Simulation summary

At the r2SCAN level, orthorhombic ThNiAg (#63) shows a shear modulus G of 30 GPa and an elastic modulus (E) of 81 GPa. According to r2SCAN, trigonal BaZnO2 (#152) has a static dielectric constant ε0 of 13.6. According to optB86b-vdW, trigonal Sb2Se (#164) has a magnetic moment per atom of 0.00 μB per atom. According to strained cells' levels (r2SCAN, without spin-orbit coupling), CuHg2AlTe4 (Pmn21) has a deformation potential constant E1 for electrons of 6.2 eV. At the strained cells' levels (r2SCAN, without spin-orbit coupling) level, HgCd2Se3 (Cc) shows a deformation potential constant E1 for electrons of 4.2 eV. According to r2SCAN+rVV10, trigonal MgZnTeS(11-20) surface (#156) has an E_surf of 0.49 J/m². At the r2SCAN level, tetragonal CdZnGe2P4 (#82) shows a r2SCAN Boltzmann-transport lattice thermal conductivity κl along the best-conducting direction at room temperature of 19.45 W m-1 K-1 and a relative increase in r²SCAN κ_lat at room temperature on removing phonon-isotope scattering of 6.33 %. According to r2SCAN, with independent particles, hexagonal CrRh3 (#187) has a thin-film extinction coefficient (k) at λ = 193 nm of 2.35, an optical constant n of the film at a wavelength of 193 nm of 0.82 and a thickness needed to block 193 nm light to OD 3 of 48 nm. According to HSE06, InPS4 (I-4) has a magnetic moment per atom of 0.00 μB per atom. At the GW (G₀W₀@r2SCAN) level, rhombohedral Tl6WO12 (#148) (start: r²SCAN) shows a theoretical band gap of 1.27 eV. According to r2SCAN, tetragonal Zn5TeSe4 (#82) has a cell volume per atom of 23.8 Å3/atom. According to r2SCAN, calcite-type InBO3 has an ε_elec from r2SCAN of 3.42. At the r2SCAN+rVV10 level, orthorhombic Fe5Sn (#65) shows a maximum local magnetic moment of 2.85 Bohr magnetons, a saturation magnetisation μ_0M_s of 1.96 T, an absolute DOS spin polarization at EF of 42 % and a FM stabilisation energy against the most favourable competing order of 102 meV per magnetic atom. According to strained cells' stresses (r2SCAN+rVV10), trigonal Ge3TeSe2 (#156) has a longitudinal elastic constant supplied to AMSET of 76 GPa. At the r2SCAN level, the (411) surface of Zr5Al3 (I4/mcm) shows an E_surf of 1.81 J/m². At the r2SCAN+rVV10 level, hexagonal Zr3Ti2Ge3 (#193) shows a cell volume per atom of 18.0 Å3/atom.